First-principles data

formula  space group  theory  remark  average ε<sub>∞</sub>  directionally averaged long-wavelength refractive index
CsCa<sub>4</sub>P<sub>2</sub>As  P4/mmm  GGA-PBEsol  doubtful  6.068  2.463